Simulation summary

[DFT (r2SCAN)] ScAl3Se6(21-31) slab in P-31c, trigonal: ionization potential (IP) = 6.35 eV
[Boltzmann equation in r2SCAN, with Rh's mass set to 27] YRh(BO3)2 in R-3, rhombohedral, temperature: 300, mass of: Rh, mass: 27.0: relative coherence contribution to the lattice thermal conductivity at 300 K (BTE, r2SCAN, one element's mass changed) = 2.52 %, 4-phonon to total scattering rate ratio τ_4ph⁻¹/τ_tot⁻¹ for heat-carrying modes with one element's mass rescaled (phonon BTE, r2SCAN, 300 K) = 3.6 %, phonon MFP at 50% κ_L accumulation at 300 K from the r2SCAN BTE with the atomic mass of one element modified = 54.3 nm, BTE-calculated LTC along the a axis at 300 K using r2SCAN with one element assigned a different mass = 13.94 W/(m·K), κ_l,b (300 K, BTE, r2SCAN, mass substitution on one element) = 13.94 W/(m·K), r²SCAN Boltzmann transport lattice thermal conductivity κ_lat along c at 300 K with an artificial mass for one element = 10.80 W/(m·K)
[DFT (r2SCAN)] HfZr2O in Pnna, orthorhombic: electrical resistivity due to phonon scattering at 300 K in the direction of highest conductivity, calculated with r²SCAN = 21.39 μΩ·cm
[DFT (r2SCAN)] BiAuO3 in Pbcm: magnetic moment = 0.00 μ_B/atom
[DFT (r2SCAN)] calcium ferrite-type SrSc2O4: ρ_calc = 4.60 g/cm^3, E_compound − E_competing phases = -42 meV atom⁻¹, cohesive energy = 6.68 eV atom⁻¹ [experimental value: density = 4.59 g/cm³]
[TASK] BaSn2Te3 in P-3m1, trigonal: theoretical TASK lowest direct band gap minus fundamental band gap = 0.00 eV
[DFT (r2SCAN)] CaZnP2 in P21/m: ρ_calc = 3.58 g/cm^3, E_compound − E_competing phases = 76 meV atom⁻¹, cohesive energy = 3.40 eV atom⁻¹
[DFT (r2SCAN)] SnWMo2O8 in Cm, monoclinic, temperature: 300, carriers: electrons, doping: 19: longitudinal modulus C_L as entered in AMSET = 360 GPa
[r2SCAN+rVV10] CdTe3(411) slab in Im-3m, cubic: ionization potential (IP) = 5.15 eV
[DFT (r2SCAN)] VFeAl4 in P4/mmm: site magnetic moment (max.) = 1.88 μ_B, spontaneous magnetization = 0.00 T, Fermi-level spin polarization magnitude = 0.00 %, energy of the lowest non-ferromagnetic order relative to the ferromagnetic state = -130 meV per magnetic atom
[DFT (r2SCAN)] Li3UO3N in P63/mmc, hexagonal: ρ_calc = 5.74 g/cm^3, cohesive energy = 5.18 eV atom⁻¹
[r2SCANh, of the electrons alone, at long wavelengths] Sr3Ga2As4 in C2/c: refractive index anisotropy (Δn) = 0.208, index of refraction (n) = 2.943